Simulation summary

| formula | space group | system | method | remark | result |
|---|---|---|---|---|---|
| monoclinic HfZrO₄ (hafnium zirconium oxide) | #7 | - | DFT-PBEsol | - | computed smallest direct gap 4.160 eV |
| monoclinic GaAl₃B₂As₆ | #8 | (001) plane strained biaxially by -1.5%, remaining dimensions unchanged | DFT-PBE | - | mean electron mass 0.24 electron masses |
| orthorhombic Co₃Al₂GeO₈ | #44 | under uniaxial strain of -2.25% in the [100] direction, other dimensions fixed | rigid-ion Morse (force field) | - | energy relative to the unstrained cell 4.930 meV/atom; uniaxial stress, positive in tension -7.301 GPa |
| rhombohedral Al₂PAs | #160 | +0.75% (0001) biaxial strain | DFT-PBE | - | strain normal to the (0001) plane -0.369 % |
| trigonal intermetallic CoNiAl | #156 | -1.5% (10-10) biaxial strain | DFT-PBEsol | doubtful | energy relative to the unstrained cell 4.976 meV/atom |
| RuSi2 | Fm-3m | - | MACE-MPA-0 (machine-learned potential) | without LO-TO splitting | top optical phonon 265 cm⁻¹ |
| trigonal Ag₂GaAlO₄ (silver gallium aluminum oxide) | #164 | - | DFT (LDA) | - | volume 11 Å³ per atom |
| monoclinic Sc₂GaAlO₆ (scandium gallium aluminum oxide) | #8 | uniaxially strained by -1.5% along [100] | optB88-vdW | doubtful | hole mass (harmonic mean over directions) 1.746 m_e |
| NiAg2Cu4 | I4mm | at 16 GPa | vdW-DF-cx | - | density of states within about 0.2 eV of the Fermi level 0.318 states/eV per atom |
| tetragonal PbF₂ (lead fluoride) | #92 | - | DFT-PBE | - | mean electron mass 0.73 electron masses |
| orthorhombic BaPbRu₂O₆ (barium lead ruthenium oxide) | #44 | - | DFT (LDA) | - | density of states within about 0.2 eV of the Fermi level 0.676 states/eV per atom; spin polarisation near the Fermi level -2.31 %; largest spin moment on one atom 0.805 μB |
| CaMnS3 | P63mc | on the lattice of SrMnS3 | DFT-r2SCAN | - | largest spin moment on one atom 3.057 μB |